DFT results

orthorhombic AgSi4(100) slab [#69], d_slab = 4.9 Å by SCC-DFTB (tight binding) => specific surface energy 0.5 J/m²
zinc blende cadmium oxide(110) slab, d_slab = 10.9 Å by PBE+D3 (remark: doubtful: it includes the strain energy of another functional's geometry) => specific surface energy 1.0 J/m² [lab value: CdO (Fm-3m): mean surface energy 0.5 J/m² (rough surface enthalpy from heat of dissolution of powder, heat of solution calorimetry)]
rhombohedral NiMn(10-10) slab [#166], d_slab = 6.3 Å by MEAM (force field) => specific surface energy 1.7 J/m²
trigonal ordered In0.75Al0.25P(11-20) slab [#156], d_slab = 10.2 Å by PET-OMat-S+D3(BJ) (machine-learned potential) => specific surface energy 0.8 J/m²
rock salt hafnium nitride(001) slab, d_slab = 9.1 Å by PBEsol (remark: doubtful: it includes the strain energy of another functional's geometry) => specific surface energy 1.8 J/m²
trigonal ordered InP0.5Sb0.5(11-20) slab [#156], d_slab = 6.6 Å by r2SCAN+rVV10 (remark: doubtful: it includes the strain energy of another functional's geometry) => specific surface energy 0.6 J/m²
beta-silicon nitride(0001) slab, d_slab = 5.8 Å by PBE (remark: doubtful: it includes the strain energy of another functional's geometry) => specific surface energy 2.6 J/m² [lab value: Si3N4 (phase not stated): mean surface energy 1.8 J/m² (clean powder)]
monoclinic ordered GeS0.5Te0.5(010) slab [#8], d_slab = 8.1 Å by PBE => specific surface energy 0.2 J/m²
rhombohedral Sn4GeSeTe4(11-20) slab [#160], d_slab = 6.6 Å by LDA (remark: doubtful: it includes the strain energy of another functional's geometry) => specific surface energy 0.5 J/m²
RbPb2AsBr2 [P-6m2], (11-20) surface, 8.6 Å film by LDA (remark: doubtful: it includes the strain energy of another functional's geometry) => specific surface energy 0.3 J/m²
orthorhombic Li2VAlO4(100) slab [#59], d_slab = 10.1 Å by PBEsol => specific surface energy 0.7 J/m²
rhombohedral HfZrNi2Sn2(11-20) slab [#160], d_slab = 6.4 Å by PET-OMat-S (machine-learned potential) => specific surface energy 1.8 J/m²